DFT results

Calculations on Zr2TcIr in Fm-3m with DFT (r2SCAN) yield a r2SCAN electron-phonon resistivity at room temperature in the lowest-resistivity direction of 7.84 μΩ·cm, a ρ_max/ρ_min over crystal directions in r2SCAN of 1, a r2SCAN electron-phonon resistivity at 77 K in the Ziman approximation of 0.98 μΩ·cm, a r2SCAN phonon-limited TCR at room temperature of 0.373 % per K, a Drude relaxation time at room temperature (r2SCAN) of 38.7 fs and an intraband plasma energy at the r2SCAN level of 4.01 eV.
With DFT (r2SCAN), we obtain for tetragonal K1 P2 Rh2 in I4/mmm a r2SCAN electron-phonon resistivity at room temperature in the lowest-resistivity direction of 13.56 μΩ·cm, a ρ_max/ρ_min over crystal directions in r2SCAN of 20.79, a r2SCAN electron-phonon resistivity at 77 K in the Ziman approximation of 2.38 μΩ·cm, a r2SCAN phonon-limited TCR at room temperature of 0.39 % per K, a Drude relaxation time at room temperature (r2SCAN) of 20.0 fs and an intraband plasma energy at the r2SCAN level of 3.51 eV.
Calculations on LuPd2Au in P4/mmm with DFT (r2SCAN) yield a r2SCAN electron-phonon resistivity at room temperature in the lowest-resistivity direction of 6.98 μΩ·cm, a ρ_max/ρ_min over crystal directions in r2SCAN of 1.75, a r2SCAN electron-phonon resistivity at 77 K in the Ziman approximation of 1.89 μΩ·cm, a r2SCAN phonon-limited TCR at room temperature of 0.348 % per K, a Drude relaxation time at room temperature of 48.8 fs and an intraband plasma energy at the r2SCAN level of 3.21 eV.
With DFT (r2SCAN), we obtain for B2 MgRh a r2SCAN electron-phonon resistivity at room temperature in the lowest-resistivity direction of 4.39 μΩ·cm, a ρ_max/ρ_min over crystal directions in r2SCAN of 1, a phonon-limited electrical resistivity at 77 K from the Ziman formula of 0.77 μΩ·cm, a r2SCAN phonon-limited TCR at room temperature of 0.36 % per K, a Drude relaxation time at room temperature (r2SCAN) of 21.5 fs and an intraband plasma energy at the r2SCAN level of 7.21 eV.
Calculations on tetragonal Ni1 Pt1 Zn2 in I4/mmm with DFT (r2SCAN) yield a r2SCAN electron-phonon resistivity at room temperature in the lowest-resistivity direction of 2.69 μΩ·cm, a ρ_max/ρ_min over crystal directions in r2SCAN of 1.83, a r2SCAN electron-phonon resistivity at 77 K in the Ziman approximation of 0.67 μΩ·cm, a r2SCAN phonon-limited TCR at room temperature of 0.355 % per K, a Drude relaxation time at room temperature of 27.5 fs and an intraband plasma energy at the r2SCAN level of 6.79 eV.
Calculations on anti-CdI2-type Ti2O in P-3m1 with DFT (r2SCAN) yield a r2SCAN electron-phonon resistivity at room temperature in the lowest-resistivity direction of 12.32 μΩ·cm.
With DFT (r2SCAN), we obtain for ThB6 in Pm-3m a r2SCAN electron-phonon resistivity at room temperature in the lowest-resistivity direction of 6.66 μΩ·cm, a ρ_max/ρ_min over crystal directions in r2SCAN of 1, a r2SCAN electron-phonon resistivity at 77 K in the Ziman approximation of 0.91 μΩ·cm, a r2SCAN phonon-limited TCR at room temperature of 0.48 % per K, a Drude relaxation time at room temperature of 16.9 fs and an intraband plasma energy at the r2SCAN level of 6.59 eV.
Calculations on rhombohedral Li2 Si1 in R-3m with DFT (r2SCAN) yield a r2SCAN electron-phonon resistivity at room temperature in the lowest-resistivity direction of 13.49 μΩ·cm, a ρ_max/ρ_min over crystal directions in r2SCAN of 3.67, a r2SCAN electron-phonon resistivity at 77 K in the Ziman approximation of 2.05 μΩ·cm, a phonon-limited (1/ρ)(dρ/dT) at room temperature of 0.394 % per K, a Drude relaxation time at room temperature (r2SCAN) of 15.9 fs and an intraband plasma energy at the r2SCAN level of 4.15 eV.
With DFT (r2SCAN), we obtain for hexagonal Nb1 S2 Ti1 in P-6m2 a r2SCAN electron-phonon resistivity at room temperature in the lowest-resistivity direction of 15.50 μΩ·cm, a ρ_max/ρ_min over crystal directions in r2SCAN of 1.42, a r2SCAN electron-phonon resistivity at 77 K in the Ziman approximation of 1.75 μΩ·cm, a r2SCAN phonon-limited TCR at room temperature of 0.40 % per K, a Drude relaxation time at room temperature (r2SCAN) of 12.8 fs and an intraband plasma energy at the r2SCAN level of 4.45 eV.
Calculations on rhombohedral N1 O1 Sc2 in R-3m with DFT (r2SCAN) yield a r2SCAN electron-phonon resistivity at room temperature in the lowest-resistivity direction of 10.35 μΩ·cm, a ρ_max/ρ_min over crystal directions in r2SCAN of 1.3, a r2SCAN electron-phonon resistivity at 77 K in the Ziman approximation of 0.33 μΩ·cm, a r2SCAN phonon-limited TCR at room temperature of 0.50 % per K, a Drude relaxation time at room temperature of 13.3 fs and an intraband plasma energy at the r2SCAN level of 5.73 eV.
With DFT (r2SCAN), we obtain for hexagonal Li1 Pt1 in P-6m2 a r2SCAN electron-phonon resistivity at room temperature in the lowest-resistivity direction of 3.25 μΩ·cm, a ρ_max/ρ_min over crystal directions in r2SCAN of 3.6, a r2SCAN electron-phonon resistivity at 77 K in the Ziman approximation of 0.72 μΩ·cm, a r2SCAN phonon-limited TCR at room temperature of 0.362 % per K, a Drude relaxation time at room temperature (r2SCAN) of 23.0 fs and an intraband plasma energy at the r2SCAN level of 7.05 eV.
With DFT (r2SCAN), we obtain for Heusler Au2ZrIn in Fm-3m a r2SCAN electron-phonon resistivity at room temperature in the lowest-resistivity direction of 24.03 μΩ·cm, a ρ_max/ρ_min over crystal directions in r2SCAN of 1, a r2SCAN electron-phonon resistivity at 77 K in the Ziman approximation of 5.39 μΩ·cm, a r2SCAN phonon-limited TCR at room temperature of 0.341 % per K, a Drude relaxation time at room temperature (r2SCAN) of 7.2 fs and an intraband plasma energy at the r2SCAN level of 5.31 eV.
With DFT (r2SCAN), we obtain for Heusler LuPd2In in Fm-3m a r2SCAN electron-phonon resistivity at room temperature in the lowest-resistivity direction of 15.15 μΩ·cm, a ρ_max/ρ_min over crystal directions in r2SCAN of 1, a r2SCAN electron-phonon resistivity at 77 K in the Ziman approximation of 3.34 μΩ·cm, a r2SCAN phonon-limited TCR at room temperature of 0.341 % per K, a Drude relaxation time at room temperature (r2SCAN) of 8.1 fs and an intraband plasma energy at the r2SCAN level of 6.30 eV.
With DFT (r2SCAN), we obtain for hexagonal Al9 Ba1 Rh2 in P6/mmm a r2SCAN electron-phonon resistivity at room temperature in the lowest-resistivity direction of 10.95 μΩ·cm, a ρ_max/ρ_min over crystal directions in r2SCAN of 2.16, a r2SCAN electron-phonon resistivity at 77 K in the Ziman approximation of 2.41 μΩ·cm, a r2SCAN phonon-limited TCR at room temperature of 0.38 % per K, a Drude relaxation time at room temperature of 24.5 fs and an intraband plasma energy at the r2SCAN level of 3.42 eV.
Calculations on Zr2InH2 in I4/mmm with DFT (r2SCAN) yield a r2SCAN electron-phonon resistivity at room temperature in the lowest-resistivity direction of 38.83 μΩ·cm, a ρ_max/ρ_min over crystal directions in r2SCAN of 2.76, a r2SCAN electron-phonon resistivity at 77 K in the Ziman approximation of 7.78 μΩ·cm, a r2SCAN phonon-limited TCR at room temperature of 0.368 % per K, a Drude relaxation time at room temperature of 9.9 fs and an intraband plasma energy at the r2SCAN level of 3.17 eV.
Calculations on antiperovskite Y3SnC with DFT (r2SCAN) yield a r2SCAN electron-phonon resistivity at room temperature in the lowest-resistivity direction of 33.56 μΩ·cm, a ρ_max/ρ_min over crystal directions in r2SCAN of 1, a r2SCAN electron-phonon resistivity at 77 K in the Ziman approximation of 5.08 μΩ·cm, a r2SCAN phonon-limited TCR at room temperature of 0.38 % per K, a Drude relaxation time at room temperature (r2SCAN) of 14.8 fs and an intraband plasma energy at the r2SCAN level of 3.14 eV.